DFT results

According to DFT-r2SCAN, rhombohedral MgPtSc₈Te₈ [R3̄] has an incompressibility of 56 GPa.

At the DFT-r2SCAN level, neutral v_Bi in tetragonal Ba₈Bi₄ScGa₃O₂₄ [I4/mmm] shows a net moment change per monovacancy (ΔM_vac) of 1 μ_B.

At the DFT-HSE06 level, rhombohedral Ta₄BSe₈ [R3m] shows a calculated Eg^dir of 0.30 eV.

At the DFT-r2SCAN level, rhombohedral Cs₂Rb₂(BF₄)₂Te [R3̄m] shows a formation energy of -2.80 eV atom⁻¹.